Computed values

When the Si–Be complex (Si_Al–Be_Al) in w-aluminium nitride (charge +1, spin 1/2, about Cs symmetry, nucleus: Al with 4 N at 1.87 to 1.89 Å, 1.89 Å from the atom with the most spin) is calculated with DFT-HSE06 (remark: the isotropic part lacks core polarization), the aluminum-27 A-tensor principal value closest to zero is -25.1 MHz, the intermediate-magnitude principal value of the ²⁷Al hyperfine tensor is -28.2 MHz and the principal ²⁷Al hyperfine coupling of largest magnitude is -29.1 MHz.
When the Ta interstitial (Taᵢ) in corundum (aluminium oxide) (charge -1, spin 1, about C1 symmetry, nucleus: Al with 6 O at 1.82 to 1.98 Å, 5.03 Å from the atom with the most spin) is calculated with DFT-HSE06 (remark: this charge is never the stable one; the ground state is unsure; the isotropic part lacks core polarization), the aluminum-27 A-tensor principal value closest to zero is 9.21 MHz, the intermediate-magnitude principal value of the ²⁷Al hyperfine tensor is 9.24 MHz and the principal ²⁷Al hyperfine coupling of largest magnitude is 11.1 MHz.